Calculated properties

the Ti2Ta2C3(0 0 1) surface (space group C2/m) (thickness t = 15.5 Å) was studied in PET-OMAD-S (machine-learned potential), where its surface energy equals 2.21 J/m^2.

Sb_Ca in Ca6TaO8 (space group Fm-3m) (dopant: Sb, 16.7%) was studied in HSE06, where its density of electronic states g(E) within roughly 0.4 eV on either side of the Fermi level equals 0.000 states/eV per atom.

Within PBEsol, LaGa4Al (space group Cmcm) (remark: without LO-TO splitting) is found to have a maximum zone-center phonon frequency (no LO-TO splitting) of 303 cm⁻¹.

Ra2ZnBi2 (space group Ibam) was studied in PET-MAD-S 1.6 (machine-learned potential) (remark: without LO-TO splitting), where its maximum zone-center phonon frequency (no LO-TO splitting) equals 143 cm⁻¹.

V_Pt^{0} (next to 4 Ge, 2 Pd, 2 Pt and 2 Si) in Pd3Pt5Si2Ge6 (space group Pm) (vs. pure elements, 32 atoms/cell) was studied in HSE06 (remark: doubtful: it includes the strain energy of another functional's geometry), where its E_f equals 1.75 eV.

Within r2SCAN, the ZrPd2Au(1 0 0) surface (space group I4/mmm) (thickness t = 6.0 Å) is found to have a calculated energy gap of 0.00 eV.

Within PBEsol, Rh_Pt in Cu3Au-type VPt3 (substituted fraction x = 1/24) is found to have a density of electronic states g(E) within roughly 0.4 eV on either side of the Fermi level of 1.016 states/eV per atom, a near-E_F spin polarization of 64.56 %, a total magnetic moment per cell of 9.366 μ_B and a maximum local spin moment of 1.422 μ_B.

Within HSE06, the (110) surface of ScHfIrPd (space group F-43m) (11.5 Å film) is found to have a density of electronic states g(E) within roughly 0.2 eV on either side of the Fermi level of 0.434 states/eV per atom.

Within r2SCAN, a neutral S vacancy (site 4 of 4) in Pt4S4Se3Te (space group P3m1) (36-atom cell) is found to have a density of electronic states g(E) within roughly 0.4 eV on either side of the Fermi level of 0.206 states/eV per atom.

MgCd2SSe2 (space group Cmc21) was studied in HSE06, where its calculated energy gap equals 2.40 eV.

the Mo5Pt4(1 1 0) surface (space group I4/mmm) (thickness t = 17.7 Å) was studied in HISS, where its work function equals 4.55 eV.

Within PBEsol, Fe_Al (3-fold site) in D011 nickel trialuminide (dopant: Fe, 8.33%) is found to have a mean dopant–neighbour distance over the 3 closest atoms of 2.388 Å and a change in average atomic volume of -4.956 %.

Al_Ta^{0} in TaIrCoAl (space group P4mm) (calculated in a cell of 32 atoms) was studied in r²SCAN+rVV10, where its density of electronic states g(E) within roughly 0.4 eV on either side of the Fermi level equals 0.581 states/eV per atom.

Within HSE06, Sc_Ba^{0} (site 1 of 2) in Ba3Sc2TaO9 (space group P-3m1) (calculated in a cell of 30 atoms) is found to have a density of electronic states g(E) within roughly 0.4 eV on either side of the Fermi level of 0.337 states/eV per atom.

Within r²SCAN+D3(BJ), Te_O in HgO (mercury oxide) (space group P3_221) (substituted fraction x = 1/12) is found to have a lattice parameter a of 3.698 Å, a cell parameter along the c axis of 8.947 Å, a mean dopant–neighbour distance over the 2 closest atoms of 2.568 Å and a change in average atomic volume of 11.56 %.

PbGe3STe2Se (space group Cm) was studied in HSE06 (remark: doubtful: it includes the strain energy of another functional's geometry), where its energy relative to the composition-weighted average of PbGe3SSe3 and PbGe3STe3 in their Cm forms equals 4.728 meV/atom.

Mo_W (next to 4 Ge and 6 Si) in W5Ge4Si6 (space group I4mm) (dopant: Mo, 20%) was studied in HSE06, where its density of electronic states g(E) within roughly 0.4 eV on either side of the Fermi level equals 0.093 states/eV per atom.

The (110) surface of PuRu (space group Pm-3m) (11.7 Å film) was studied in LDA (remark: doubtful), where its surface energy equals 1.44 J/m^2.

Within r2SCAN, Rh_Co^{0} in RhCo3Sb12 (space group R-3) (calculated in a cell of 32 atoms) is found to have an average outward displacement of the defect's nearest neighbors of 0.067 Å and a displacement d_max of the most displaced host atom of 0.075 Å.

Within r2SCAN, Mn_Si (next to 3 Ge and 1 Si) in SiGe (space group Cm) (substituted fraction x = 1/18) is found to have a total magnetic moment per cell of 3.003 μ_B and a maximum local spin moment of 3.633 μ_B.

NbMoSe2Te2 (space group Cm) was studied in r²SCAN+D3(BJ), where its V/N equals 23.3 Å³ per atom.

Within r2SCAN, Cu_W in D019 WIr3 (substituted fraction x = 1/6) is found to have an energy of substitution of 1.43 eV.

In3Se (space group R-3m) was studied in PBEsol, where its V/N equals 25.9 Å³ per atom.

Ti6Ru5Ir (space group Immm) was studied in PBEsol, where its formation energy from the elements equals -0.78 eV atom⁻¹.